Computed values

Zr2TaMn3 (P4/mmm) by optPBE-vdW -> cell volume per atom 15.6 Å³/atom
Ti4MoWSe2Te10 (Cm), -3% uniaxial strain along [010], other dimensions held by r2SCAN+rVV10 -> density of states N(E) averaged over approximately E_F ± 0.4 eV 0.684 states/eV per atom, elastic strain energy 7.206 meV per atom, uniaxial normal stress (compression negative) -3.071 GPa
rhombohedral CH6BF4N3 (R3m) by HSE06+BSE -> lowest direct exciton binding energy 2.103 eV, excitation energy of the lowest-lying bright excitonic state 5.384 eV, n at 589 nm including e–h interaction 1.543
trigonal O2Sc2Se (P-3m1) by PBEsol -> E_f -3.02 eV/atom
orthorhombic palladium antimonide (Pd2Sb) (Cmc21) by PBEsol -> E_f -0.46 eV/atom
orthorhombic vanadium selenide (V2Se5) (Pmmn) by r²SCAN -> hole conductivity effective mass (directional harmonic mean) 0.770 m₀
TiPd2In (P4/mmm) by HSE06 -> density of states N(E) averaged over approximately E_F ± 0.2 eV 0.329 states/eV per atom, average electron speed at the Fermi level 5.132 10⁵ m/s, VRH shear modulus G 49.49 GPa, aggregate Young's modulus Y (VRH) 132.9 GPa, elastic stiffness c11 200.7 GPa, elastic stiffness c12 130.3 GPa
orthorhombic intermetallic Nb11Ta (Cmmm), at 3 GPa by MACE-MPA-0 (machine-learned potential) -> cell volume per atom 17.9 Å³/atom
C2Cl4N3P (Cmcm), at 2 GPa by HSE06+D3 -> unit-cell edge length a 6.789 angstrom, b lattice parameter 12.57 angstrom, cell parameter along the c axis 8.349 angstrom, ρ 2.227 g/cm3, average nearest-neighbor distance 1.548 angstrom, min. P–1NN distance 1.607 angstrom
orthorhombic iridium indium bismuth oxide (IrIn2BiO8) (Cmmm), +1.6% biaxial strain in the (001) plane by r²SCAN (remark: doubtful) -> elastic strain energy 4.965 meV per atom
trigonal scandium indium lead chloride (ScInPbCl6) (P312), +1.5% uniaxial strain along [0001] by HSE06 -> unit-cell edge length a 7.106 angstrom, cell parameter along the c axis 6.867 angstrom, ρ 3.206 g/cm3, average nearest-neighbor distance 2.633 angstrom, min. Sc–1NN distance 2.506 angstrom, maximum first-shell Sc–neighbour separation r_max 2.506 angstrom
rhombohedral intermetallic Sr4AgAu2Bi (R-3m) by PET-OMat-S (machine-learned potential) -> VRH shear modulus G 11.72 GPa, aggregate Young's modulus Y (VRH) 30.34 GPa, elastic stiffness c11 53.37 GPa, elastic stiffness c12 25.09 GPa, elastic stiffness c13 20.59 GPa, elastic stiffness c33 20.33 GPa
tetragonal intermetallic CrMg3 (I4/mmm) by HISS -> net spin moment 1.15 μB per atom
monoclinic Br2Ca2HgO2 (C2/m) by MACE-MPA-0+D3(BJ) (machine-learned potential) -> bulk elastic modulus 49 GPa
KCo2F5 (Imma) by r²SCAN -> max. atomic spin moment m_s 2.750 μB
CrRu2Ir6 (C2/m), +0.8% biaxial strain in the (001) plane by r2SCAN-L -> density of states N(E) averaged over approximately E_F ± 0.2 eV 0.961 states/eV per atom